DFT results

Compound & System & Functional & Remark & Result \\
\hline
an isolated pair of neutral C and Sc atoms & lowest electronic state found, spin-unrestricted & scalar-relativistic r2SCAN & - & total spin squared ⟨S²⟩ at an interatomic distance of 0.8 Å 0.75; total spin squared ⟨S²⟩ at an interatomic distance of 0.9 Å 0.75; total spin squared ⟨S²⟩ at an interatomic distance of 1 Å 0.75; total spin squared ⟨S²⟩ at an interatomic distance of 1.1 Å 0.75; total spin squared ⟨S²⟩ at an interatomic distance of 1.2 Å 0.75; total spin squared ⟨S²⟩ at an interatomic distance of 1.3 Å 0.75 \\
hydroxyl-covered α-Al$_{2}$O$_{3}$(0001) surface bearing 15.3 bridging OH groups nm⁻² & reaction O-H* + O-ZnEt* → (O)2Zn* + C2H6 (later ligand exchange; following O-H* + ZnEt2 → O-ZnEt* + C2H6; the grafted Zn is bonded to one O and two OH of the surface), lateral cell area of 1.37 nm² & ωB97M-V//r2SCAN+rVV10 & r2SCAN+rVV10 missed its lab check on barriers & forward reaction barrier, E$_{a}$,fwd 1.50 eV; reverse barrier from the adsorbed products 1.39 eV \\
N adatom on the Ru(0001) surface with an initial F areal density of 7.9 nm⁻² & lateral cell area: 1.02 nm² & rev-vdW-DF2 & this method missed its lab check on clean surfaces & formation energy w.r.t. NH$_{3}$(g) + H$_{2}$(g) 0.13 eV; shift in adsorption energy vs. the clean surface (positive if weaker) 0.50 eV \\
single Mo atom on freestanding monolayer 1H-WSe$_{2}$ with a V_W defect & - & r2SCAN+rVV10 & not checked against measurements; a trap on the path costs more to leave; from below, a trap on the path costs more to leave; leaving the opening costs more & ΔE‡ for downward passage through the sheet, relative to the landing site on the upper face 0.01 eV; ΔE‡ for upward passage through the sheet, relative to the landing site on the lower face 0.01 eV \\
V_S–C_S vacancy–substitution complex, coplanar, in isolated monolayer 2H-WS$_{2}$ & - & HSE06 hybrid DFT & such sites, shapes and spins missed their lab check & total magnetic moment (spin only) in charge state +1 1 μ_B; C–W bond length to the nearest neighbor (q = +1) 1.98 Å; Bader charge of C for the defect in charge state +1 -1.03 e; total magnetic moment (spin only) in charge state 0 0.0 μ_B; C–W bond length to the nearest neighbor (q = 0) 2.02 Å; Bader charge of C for the defect in charge state 0 -1.03 e \\
adsorbed AlCl on the (211) surface of rhodium & lateral cell area: 1.07 nm² & RPBE//rev-vdW-DF2 & not checked against measurements & mean energy of adsorption per adsorbed species at 0.9 nm⁻² (more negative = stronger binding, zero = unbound) -3.50 eV; mean energy of adsorption per adsorbed species at 2.8 nm⁻² (more negative = stronger binding, zero = unbound) -3.39 eV; mean energy of adsorption per adsorbed species at 4.7 nm⁻² (more negative = stronger binding, zero = unbound) -3.26 eV; mean energy of adsorption per adsorbed species at 7.5 nm⁻² (more negative = stronger binding, zero = unbound) -3.15 eV; mean energy of adsorption per adsorbed species at 9.4 nm⁻² (more negative = stronger binding, zero = unbound) -2.99 eV; mean energy of adsorption per adsorbed species at 11.2 nm⁻² (more negative = stronger binding, zero = unbound) -2.71 eV \\
wurtzite GaN with 8.33% B on the cation sublattice & ε = 0% (biaxial), (0001) film, Ga$_{44}$B$_{4}$N$_{48}$ SQS supercell, collective wurtzite-to-wurtzite inversion via the layered-hexagonal geometry & DFT-LDA & - & half of the polarisation reversal 2P_s along the c-axis 140.8 μC/cm2 \\
cubic BP & Cl-on-P substitution, Δμ$_{i}$ = 0 for all elements, relative to the elemental phases & r2SCAN with HSE06 band edges & not checked against measurements & formation energy with the Fermi level at midgap 4.50 eV; thermodynamically stable charge state at E$_{F}$ = E$_{VBM}$ + E$_{g}$/2 1 e \\
anatase TiO$_{2}$ with 1 Ti replaced by Mg plus 1 Mg interstitial per 16 f.u. & zero-stress geometry, most favorable configuration found, SG Pmm2 & r2SCAN+rVV10 & not checked against measurements & O weight at the valence band maximum (VBM) 0.97; Ti character of the CBM 0.96 \\
gaseous GaCl2(OiPr)⁻ & doublet, anion of: dichloro(isopropoxo)gallium & ωB97X-D3(BJ) & - & Ga Hirshfeld charge 0.20 e; Hirshfeld charge per Cl atom -0.39 e; total Hirshfeld charge of the OCH(CH₃)₂ fragment -0.44 e; Hirshfeld spin population ρ$_{spin}$(Ga) 0.72; Hirshfeld spin density on each chlorine atom 0.11; Hirshfeld fragment spin of the propan-2-olato ligand 0.08 \\
SiMe3(OEt) adsorbed on α-cristobalite SiO2(101) with 4.9 single silanols per nm² & coverage 0.61 per nm², intact & ωB97M-V//r2SCAN+rVV10 & the same calculation in r2SCAN+rVV10 missed its lab check & adsorption energy, defined as E(adsorbate/surface) − E(surface) − E(free adsorbate) -0.88 eV \\
the reaction Ir(CH2CHCH2)2* + H* → Ir(CH2CHCH2)* + CH3CHCH2* on Si-terminated IrSi(011) (axes b < a < c) & - & rev-vdW-DF2 & this method missed its lab check; the saddle is only one stage's, and another may be higher; DFT didn't follow the whole path & barrier height from the separately adsorbed reactants 1.19 eV \\
amorphous In-Zn oxide (In:Zn = 1:2) & In atom (bonded to 5 O; 3.45 Å from the defect) at interstitial H (charge -1; as H on metal; nearest metals Zn at 1.6 Å, Zn at 1.8 Å, Zn at 2.3 Å, Zn at 3.1 Å and In at 3.3 Å) & HSE06 on r2SCAN geometries & such values missed their lab check, which had only other elements; a learned potential made the glass; usually not the lowest form at this charge; includes a lasting rearrangement of the glass & indium-115 quadrupolar coupling C_Q 268 MHz \\
dissociation of adsorbed CH$_{3}$CNHCH into adsorbed CH$_{3}$CNCH and H on Ir(111) & - & harmonic transition-state theory on optB88-vdW//rev-vdW-DF2 & the same calculation in rev-vdW-DF2 missed its lab check on barriers & 200 °C forward rate constant, log10(k/s⁻¹) -6.4; 300 °C forward rate constant, log10(k/s⁻¹) -3.0; 400 °C forward rate constant, log10(k/s⁻¹) -0.6; log10 of the reverse rate constant in s⁻¹ at 300 °C, per site at unit coverages 0.2 \\
the gas-phase reaction In(NEt2)3 + H2S → In(NEt2)2(SH) + HNEt2 & - & r2SCAN-D4//PBE0-D3(BJ) & not checked against measurements & molar enthalpy of reaction, Δ_rH_m, at 298 K -86.7 kJ mol⁻¹ \\
the gas-phase dissociative ionization e⁻ + n-C4F9 → n-C3F7⁺ + CF2 + 2 e⁻ & parent molecule: nonafluorobutyl radical & B2GP-PLYP-D3(BJ)//ωB97X-D3(BJ) & not checked against measurements & minimum energy thermochemically required for the reaction at 0 K 11.41 eV \\